reaction Mo(PhEt)2* + O* → Mo(cyclo[C(CHCH3)CHCHCHCHCH])(PhEt)* + OH* on Mo(321), PhEt: ethylbenzene | optB88-vdW//rev-vdW-DF2 (remark: this method puts whole depositions too far uphill; close to its periodic image, so may depend on the cell's size) | reaction energy relative to isolated adsorbed species, without coadsorbate interactions: 0.10 eV
reaction tmm* + O* → CH2C(CH)CH2* + OH* on Ru(0001), tmm: trimethylenemethane | optB88-vdW//rev-vdW-DF2 (remark: not checked against measurements) | reaction energy relative to isolated adsorbed species, without coadsorbate interactions: 1.04 eV
bare amorphous Al$_{2}$O$_{3}$ substrate, reaction MoOCl4 → MoOCl3* + Cl*, slab cell with a surface area of 1.11 nm² | r²SCAN+rVV10 (remark: not checked against measurements; one patch of a glass that a learned potential made) | reaction energy from the separated reactants to the adsorbed products, with the surface annealed: -3.06 eV
hydroxylated monoclinic ZrO2(-111), with 4.5 bridging OH per nm², reaction O-H* + MoO2Cl2 → O-MoO2Cl* + HCl at a full inhibitor layer of (dimethylamino)trimethylsilane (bound by SiMe3(NMe2) + H* → SiC3H9* + C2H7N; 3.0 per nm²), 1.33 nm² cell | r²SCAN+rVV10 (remark: not checked against measurements) | overall reaction energy, separated reactants to separated products: 0.33 eV
amorphous SiO$_{2}$ with 4.1×10¹⁴ OH/cm², reaction O-H* + Hf(NEtMe)4 → O-Hf(NEtMe)3* + HNEtMe (Hf(NEtMe)4 = tetrakis(ethylmethylamido)hafnium) at a full inhibitor layer of (dimethylamino)trimethylsilane (bound by SiMe3(NMe2) + H* → SiC3H9* + C2H7N; 2.8 per nm²), less one molecule per cell,, slab cell with a surface area of 1.45 nm² | optB88-vdW//r²SCAN+rVV10 (remark: not checked against measurements; one patch of a glass that a learned potential made; the slab has a lower form) | E(adsorbed products) − E(separated reactants): -2.03 eV | overall reaction energy, separated reactants to separated products: -1.21 eV
surface reaction cyclo[CH(SiI)CHCHCHCH](ads) → cyclo[CH(Si)CHCHCHCH](ads) + I(ads) on ScSi(010) with Sc/Si termination (cell with c < a < b) | rev-vdW-DF2 (remark: not checked against measurements; the program warned about an electronic state) | reaction energy relative to isolated adsorbed species, without coadsorbate interactions: -1.72 eV
reaction Ti(N(CH3)2)2* → Ti(CH3NCH2)(N(CH3)2)* + H* on N/Ti-terminated TiN(100) | rev-vdW-DF2 (remark: this method puts whole depositions too far uphill) | reaction energy relative to isolated adsorbed species, without coadsorbate interactions: 0.64 eV
the reaction CoH* + H* → Co* + H2* on Si-terminated CoSi2(111) | optB88-vdW//rev-vdW-DF2 (remark: this method puts whole depositions too far uphill) | reaction energy relative to isolated adsorbed species, without coadsorbate interactions: 0.38 eV
a-Si$_{3}$N$_{4}$ with 4.3 NH$_{2}$/nm² and 4.3 NH/nm², reaction HfI4 → HfI3* + I*, slab cell with a surface area of 1.16 nm² | r²SCAN+rVV10 (remark: not checked against measurements; its edge-sharing tetrahedra may be unusually reactive; one patch of a glass that a learned potential made; the slab has a lower form) | E(adsorbed products) − E(separated reactants): -2.17 eV
reaction TaCl* → Ta* + Cl* on N-terminated ε-TaN(10-11) | rev-vdW-DF2 (remark: this method puts whole depositions too far uphill) | reaction energy relative to isolated adsorbed species, without coadsorbate interactions: 0.49 eV
the reaction Ir(CH2CHCH2)3* + O* → Ir(CH2CHCH2)2* + CH2CH(CH2)O* on Ir(111) | RPBE//rev-vdW-DF2 (remark: this method puts whole depositions too far uphill) | reaction energy relative to isolated adsorbed species, without coadsorbate interactions: -1.86 eV
MoO$_{2}$Br$_{2}$* + SiI$_{3}$* → MoO$_{2}$Br* + SiBrI$_{3}$* step on the (110) surface of Mo$_{3}$Si with Si termination | rev-vdW-DF2 (remark: this method puts whole depositions too far uphill) | reaction energy relative to isolated adsorbed species, without coadsorbate interactions: 0.43 eV